DFT results

## ordered Zr0.5Ti0.5O2 (#88)
HSE results
remark: doubtful: it includes the strain energy of another functional's geometry
excess enthalpy over a mechanical mixture of P42/nmc ZrO2 and P42/nmc TiO2: -66.84 meV atom⁻¹

## ordered Zr0.75Ti0.25O2 (#121)
GGA-PBE results
excess enthalpy over a mechanical mixture of P42/nmc ZrO2 and P42/nmc TiO2: -29.37 meV atom⁻¹

## ordered Zr0.25Ti0.75O2 (#121)
r²SCAN results
remark: doubtful: the cell and its end members may not have kept one structure
excess enthalpy over a mechanical mixture of P42/nmc ZrO2 and P42/nmc TiO2: -5.192 meV atom⁻¹